Calculated properties

Heusler GaTiNi<sub>2</sub>, (111) surface plane, terminated by half a plane of Ni over Ti | r²SCAN | WF: 3.9 eV
Ti6Ga2O (Fm-3m), (100) surface, ending in Ti4O over Ti2Ga2 | r²SCAN | WF: 4.0 eV
pyrite CuTe<sub>2</sub>, (100) surface plane, terminated by Te over Cu | r²SCAN | WF: 4.9 eV
PbYb (P4/mmm, No. 123), (001) surface plane, terminated by Yb over Pb | r²SCAN | WF: 3.4 eV
Ir<sub>3</sub>LaSi<sub>7</sub> (R-3c, No. 167), (10-11) surface plane, terminated by Si over IrSi | r²SCAN | WF: 4.5 eV
Al<sub>16</sub>Pd<sub>7</sub>Zr<sub>6</sub> (Fm-3m, No. 225), (111) surface plane, terminated by 3 Zr over 3 Al | r²SCAN | WF: 4.1 eV
Eu3Pd4As4 (Pmmm), (010) surface, ending in EuPd3As2 over Eu2PdAs2 | r²SCAN | WF: 4.0 eV
EuPd2P2 (I4/mmm), (101) surface, ending in Eu over Pd | r²SCAN | WF: 1.9 eV
CuSbF<sub>6</sub> (Fm-3m, No. 225), (110) surface plane, terminated by 2 F over CuSbF<sub>2</sub> | r²SCAN | WF: 5.9 eV
L12 Pt<sub>3</sub>V, (110) surface plane, terminated by VPt over 2 Pt | r²SCAN | WF: 4.2 eV
Y6RuRh5 (Cmmm), (010) surface, ending in Y2Rh2 over Y2RuRh | r²SCAN | WF: 3.6 eV
AlCo<sub>2</sub>Si (Fm-3m, No. 225), (110) surface plane, terminated by AlCo2Si over AlCo2Si | r²SCAN | WF: 4.8 eV
V<sub>4</sub>GeC<sub>2</sub>As (P-6m2, No. 187), (10-11) surface plane, terminated by As over V and C | r²SCAN | WF: 4.7 eV
Pd<sub>2</sub>YO<sub>4</sub> (I4<sub>1</sub>/a, No. 88), (101) surface plane, terminated by O over O and 3 Pd | r²SCAN | WF: 6.1 eV
Mg<sub>17</sub>Sr<sub>2</sub> (P6<sub>3</sub>/mmc, No. 194), (10-11) surface plane, terminated by 2 Mg (out of 3 Mg) over Sr | r²SCAN | WF: 3.4 eV
A15 Nb3Si (Pm-3n), (211) surface, ending in Nb over NbSi | r²SCAN | WF: 3.8 eV